Simulation summary

- AlPSZn (Pna2₁): r²SCAN bulk modulus K 78 GPa
- Ca₂Ir₃Ni₃Sr (P2): r²SCAN bulk modulus K 130 GPa
- Al₂Cu₂KO₁₂ScSi₂ (P-1): r2SCAN+U ΔHf -2.6 eV per atom
- Tl2SrSe2 (R-3m), neutral Se vacancy, Se-rich: r²SCAN formation energy E_f 3.6 eV
- CoFe₂ (P-3m1): r²SCAN transport spin polarization (negative if minority spins dominate) 81 %, ωp,min over all directions 5.88 eV, ωp (maximum over directions) 6.10 eV, resistivity scaling figure of merit ρ0 × λ 12.3 10⁻¹⁶ Ω m², best-axis ρλ product 11.7 10⁻¹⁶ Ω m², worst-axis ρλ product 13.6 10⁻¹⁶ Ω m²
- Mg8TiBe8Sn15P32 (P-4): r2SCANh calculated band gap 1.8 eV
- Co2Th3N5 (Immm): r2SCAN+rVV10 magnetization M 0.0 μ_B/atom
- B3AsO6 (P212121): r²SCAN magnetization M 0.0 μ_B/atom
- AlBCaO₄ (Pnma), (012) surface: r²SCAN surface energy σ 1.3 J m⁻²
- F₅O₄RbW₂ (C2/m): HSE06+D3 calculated minimum direct energy gap 5.61 eV, calculated fundamental gap including spin–orbit effects 4.40 eV, crystal density 5.51 g/cm^3, decomposition energy (negative if stable) 17 meV per atom
- BCo₂Pt₆ (Fm-3m): r²SCAN highest magnetic moment on any atom 2.46 μB, saturation magnetic polarisation Js 0.00 T, magnitude of the spin polarization at the Fermi level 0.00 %, min(E_non-FM) − EFM -11 meV per magnetic atom
- HSTa₂ (P4/nmm), face: (0 0 1): r2SCAN+rVV10 {001} Wulff area fraction 61 %
- Ba₆In₄Mg₁₉ (C2/m): r²SCAN bulk modulus K 30 GPa
- OsW₃Zr₂ (R-3m), (21-31) surface: r²SCAN surface energy σ 3.0 J m⁻²
- In3AsSe3 (Pmm2): HSE calculated minimum direct energy gap 1.02 eV
- INi₂Si₂Y₃ (P6₃/mmc): r²SCAN crystal density 5.49 g/cm^3, decomposition energy (negative if stable) -16 meV per atom, cohesive energy per atom 5.01 eV per atom, electronic DOS g(EF) 0.45 per eV per atom